{"compound": "In4Ni6CsSb4", "space_group": "P6/mmm", "method": "r²SCAN+rVV10", "crystal density [g cm⁻³]": 7.25, "E_hull (compound itself excluded from the hull) [meV per atom]": 15, "cohesive energy (E_coh) [eV atom⁻¹]": 3.77, "total density of states (TDOS) at EF [per eV per atom]": 0.56}
{"compound": "Ba5Sr2O9", "space_group": "P-1", "method": "r²SCAN", "crystal density [g cm⁻³]": 5.57, "E_hull (compound itself excluded from the hull) [meV per atom]": 27, "cohesive energy (E_coh) [eV atom⁻¹]": 4.99}
{"compound": "Ac3AsS3", "space_group": "R3c", "method": "r²SCAN", "crystal density [g cm⁻³]": 7.31, "E_hull (compound itself excluded from the hull) [meV per atom]": 4, "cohesive energy (E_coh) [eV atom⁻¹]": 5.50}
{"compound": "SnZn8Cd4Mg3Se16", "space_group": "Pm", "method": "HSEsol", "crystal density [g cm⁻³]": 5.07}
{"compound": "PdPtSe2", "space_group": "P42/m", "method": "r²SCAN", "crystal density [g cm⁻³]": 9.57, "E_hull (compound itself excluded from the hull) [meV per atom]": 9, "cohesive energy (E_coh) [eV atom⁻¹]": 4.09}
{"compound": "InRh2La2", "space_group": "P4/mbm", "method": "r²SCAN", "crystal density [g cm⁻³]": 8.50, "E_hull (compound itself excluded from the hull) [meV per atom]": 37, "cohesive energy (E_coh) [eV atom⁻¹]": 5.00, "total density of states (TDOS) at EF [per eV per atom]": 0.56}
{"compound": "Al4CO4", "space_group": "Cmc2_1", "method": "r²SCAN+rVV10", "crystal density [g cm⁻³]": 2.76, "E_hull (compound itself excluded from the hull) [meV per atom]": 27, "cohesive energy (E_coh) [eV atom⁻¹]": 6.32}
{"compound": "InHfB", "space_group": "C2/m", "method": "r²SCAN+rVV10", "crystal density [g cm⁻³]": 10.50, "cohesive energy (E_coh) [eV atom⁻¹]": 5.82, "total density of states (TDOS) at EF [per eV per atom]": 0.429}
{"compound": "Au11PtTa4Ti8C8", "space_group": "R-3m", "method": "r²SCAN", "crystal density [g cm⁻³]": 13.04, "E_hull (compound itself excluded from the hull) [meV per atom]": 33, "cohesive energy (E_coh) [eV atom⁻¹]": 6.06, "total density of states (TDOS) at EF [per eV per atom]": 0.34}
{"compound": "MgBiSbO6", "space_group": "P4_2nm", "method": "r²SCAN+rVV10", "crystal density [g cm⁻³]": 7.01, "E_hull (compound itself excluded from the hull) [meV per atom]": 12, "cohesive energy (E_coh) [eV atom⁻¹]": 4.40}
{"compound": "Nb3Ga4Na3N10", "space_group": "P3m1", "method": "r²SCAN", "crystal density [g cm⁻³]": 5.42, "E_hull (compound itself excluded from the hull) [meV per atom]": 41, "cohesive energy (E_coh) [eV atom⁻¹]": 4.91, "total density of states (TDOS) at EF [per eV per atom]": 0.08}
{"compound": "Al3Na4Ge3HO12", "space_group": "P-43n", "method": "r²SCAN", "crystal density [g cm⁻³]": 2.76, "E_hull (compound itself excluded from the hull) [meV per atom]": 43, "cohesive energy (E_coh) [eV atom⁻¹]": 5.00}
{"compound": "Ir3Os8Mn2Hf11", "space_group": "P-3m1", "method": "r²SCAN", "crystal density [g cm⁻³]": 17.17, "E_hull (compound itself excluded from the hull) [meV per atom]": 64, "cohesive energy (E_coh) [eV atom⁻¹]": 7.50, "total density of states (TDOS) at EF [per eV per atom]": 0.15}
{"compound": "AuPtBaSb2", "space_group": "P2_1/m", "method": "r²SCAN+rVV10", "crystal density [g cm⁻³]": 10.29, "E_hull (compound itself excluded from the hull) [meV per atom]": 4, "cohesive energy (E_coh) [eV atom⁻¹]": 4.38, "total density of states (TDOS) at EF [per eV per atom]": 0.31}
{"compound": "ZnMoO4", "space_group": "I-4", "method": "r²SCAN", "crystal density [g cm⁻³]": 2.50, "E_hull (compound itself excluded from the hull) [meV per atom]": 43, "cohesive energy (E_coh) [eV atom⁻¹]": 5.02, "observed": "ZnMoO4 (P-1): density = 4.34 g/cm³"}
{"compound": "MoV2O7", "space_group": "Pa-3", "method": "r²SCAN+U", "crystal density [g cm⁻³]": 3.11, "E_hull (compound itself excluded from the hull) [meV per atom]": 22}